Calculated properties

At the LDA+SOC level, MnNi2Al4 (space group R-3m) shows a net magnetic moment μ of 0.22 μ_B/atom.
According to r²SCAN, YTiNi (space group Pnma) has a ΘD (elastic) of 253.3 K.
At the SevenNet-0 (machine-learned potential) level, In5Ga3Sb8 (space group C2/m) shows a G_VRH of 17.27 GPa, an E_VRH of 46.07 GPa, a polycrystalline Poisson's ratio ν (Hill average) of 0.334, a longitudinal sound speed in the polycrystalline material of 3.217 km s⁻¹, an isotropic aggregate VS of 1.606 km s⁻¹ and a ΘD (elastic) of 178.3 K.
According to EAM (force field), TiCo4Al3 (space group I4/mmm) (at p = 12 GPa) has a V/N of 12.5 Å3/atom.
According to r²SCAN, TiAlN2 (space group Pmma) has a V/N of 10.5 Å3/atom.
At the optB86b-vdW level, OsAl2B2 (space group P4/mbm) shows an E_form of -0.24 eV atom⁻¹.
According to v2-sregTM, Ti2CrIr2CuGa2 (space group P-4m2) has a density of states within about 0.2 eV of the Fermi energy of 0.494 states/eV per atom, a spin polarisation near the Fermi level of -34.94 % and a largest single-site spin moment (m_max) of 1.641 Bohr magnetons.
At the MACE-MPA-0 (machine-learned potential) level, MnRhIr6 (space group Fmmm) shows an E_form of -0.07 eV atom⁻¹.